First-principles data

formula & space group & system & functional & remark & result \\
\hline
cubic BaSrAgBi & No. 216 & (1 1 0) slab, film thickness 11.5 Å & r2SCAN+SOC & - & valence band maximum below the vacuum level 2.91 eV \\
RuO2 & Pa-3 & Rh substituting for Ru, 1 in 8 & r²SCAN & - & density of states within about 0.4 eV of the Fermi energy 0.464 states/eV per atom \\
AgAl & P4/mmm & (100) surface, 12.8 Å film & SOGGA & - & electron work function 4.16 eV \\
tetragonal LiUN$_{2}$ & No. 141 & (0 0 1) slab, film thickness 13.8 Å & PBEsol+D3(BJ) & - & electron work function 1.83 eV \\
monoclinic MoBr$_{4}$ & No. 12 & neutral Br vacancy (VBr) (site 1 of 3), 30-atom host supercell, Mo-rich regime & r²SCAN & doubtful: it includes the strain energy of another functional's geometry & formation energy E$_{f}$ 1.38 eV \\
monoclinic SnGe$_{2}$SiSe$_{4}$S$_{4}$ & No. 3 & - & GGA-PBEsol & - & bulk modulus K 19 GPa \\
tetragonal VIr$_{2}$Co & No. 123 & vanadium-site Nb (Nb$_{V}$), 1 out of 8 & HSE & doubtful: it includes the strain energy of another functional's geometry & substitution energy -0.29 eV \\
monoclinic NbSe$_{2}$Br$_{2}$ & No. 12 & 2D sheet, N = 2 layers & rVV10 & - & cleavage energy 0.33 J/m^2 \\
tetragonal Ba$_{2}$MgAg$_{3}$Zn$_{4}$ & No. 115 & neutral Ag vacancy (VAg) (4-fold site), vs. pure elements, 30 atoms/cell & HSE & doubtful: it includes the strain energy of another functional's geometry & formation energy E$_{f}$ 0.89 eV \\
monoclinic Y$_{2}$Cr$_{2}$C$_{3}$ & No. 12 & (0 1 0) slab, film thickness 6.7 Å & HSE & - & density of states within about 0.2 eV of the Fermi energy 0.373 states/eV per atom \\
rhombohedral BaSr$_{3}$IrS$_{6}$ & No. 167 & - & GGA-PBEsol & - & reflectance (589 nm) 27.37 %; 589 nm refractive index 3.111; extinction coefficient κ (λ = 589 nm) 0.484; 193 nm refractive index 2.038; extinction coefficient κ (λ = 193 nm) 1.686 \\
orthorhombic MgHgZnS$_{3}$ & No. 44 & (0 1 0) slab, film thickness 8.0 Å & GGA-PBEsol & - & E$_{vac}$ − E$_{CBM}$ 4.24 eV \\
hexagonal VRh$_{3}$ & No. 194 & neutral Rh vacancy (Vac$_{Rh}$), 24-atom host supercell, V-rich regime & r²SCAN & - & formation energy E$_{f}$ 1.99 eV \\
orthorhombic Ti$_{2}$MoAl$_{3}$ & No. 65 & (1 0 0) slab, film thickness 8.1 Å & v2-sregTM & - & electron work function 4.24 eV \\
monoclinic ZrVS$_{4}$ & No. 7 & (0 1 0) slab, film thickness 12.0 Å & r²SCAN & - & net magnetization 0.17 μB/atom \\
tetragonal CaRhPtGa$_{2}$ & No. 129 & - & MACE-MPA-0 (machine-learned potential) & - & bulk modulus K 85 GPa \\
monoclinic Ag$_{3}$Br$_{5}$ & No. 12 & - & HSE & - & density of states within about 0.4 eV of the Fermi energy 0.277 states/eV per atom \\
MgCu$_{2}$Se$_{2}$ & - & (11-20)-oriented film, around 8 Å in thickness, indices relative to the ordered structure's axes, outermost Se exchanged for S & HSE & - & E$_{vac}$ − E$_{CBM}$ 3.44 eV \\
trigonal ZrP$_{2}$O$_{6}$F$_{2}$ & No. 164 & 2D sheet, N = 2 layers & r²SCAN & - & valence band maximum below the vacuum level 8.33 eV \\
B2 Mo$_{0.5}$W$_{0.5}$ & - & - & GGA-PBEsol & - & cell volume per atom 15.5 Å³ per atom \\
triclinic Ba$_{4}$MnNi$_{3}$As$_{4}$N$_{2}$ & No. 1 & - & r²SCAN & doubtful & net magnetization 0.20 μB/atom \\
imiterite (Ag$_{2}$HgS$_{2}$) & No. 14 & (0 1 0) slab, film thickness 3.9 Å & HSE12s & - & calculated minimum direct energy gap 2.498 eV \\
cubic TaV$_{2}$Ru & No. 216 & - & TM & - & density of states within about 0.2 eV of the Fermi energy 0.664 states/eV per atom; average Fermi velocity 4.265 10⁵ m/s \\
orthorhombic Sr$_{3}$Mg$_{3}$In$_{8}$ & No. 71 & - & r2SCAN+SOC & - & density of states within about 0.4 eV of the Fermi energy 0.325 states/eV per atom \\
monoclinic NaTi$_{5}$Se$_{8}$ & No. 12 & - & LDA & - & density of states within about 0.4 eV of the Fermi energy 0.723 states/eV per atom \\
Zr5Se4 & I4/m & (110) surface, 21.9 Å film & HSE & - & density of states within about 0.2 eV of the Fermi energy 0.446 states/eV per atom \\
monoclinic AuO & No. 14 & - & HISS & - & calculated minimum direct energy gap 1.822 eV \\
rhombohedral Zr$_{3}$NbC$_{2}$N$_{2}$ & No. 166 & neutral Zr vacancy (VZr) (next to 3 C and 3 N), 32-atom supercell & HSE & - & density of states within about 0.4 eV of the Fermi energy 0.228 states/eV per atom \\
orthorhombic TaNb$_{7}$N$_{5}$ & No. 38 & neutral interstitial H (H$_{i}$), 26-atom supercell & r²SCAN & - & density of states within about 0.4 eV of the Fermi energy 0.515 states/eV per atom \\
tetragonal Au$_{4}$In$_{5}$Sn$_{3}$ & No. 121 & In-site Hg (HgIn) (site 3 of 3), 10% Hg doping & GGA-PBEsol & - & density of states within about 0.4 eV of the Fermi energy 0.336 states/eV per atom \\
Cs2NaTiCl6 & Fm-3m & (110) surface, 14.6 Å film & LDA & - & net magnetization 0.10 μB/atom \\
monoclinic Nb$_{2}$PtSi$_{2}$ & No. 12 & - & r2SCAN+rVV10 & doubtful: the average over energy may be far from the value at the Fermi level itself, and can even change the other way & density of states within about 0.4 eV of the Fermi energy 0.364 states/eV per atom \\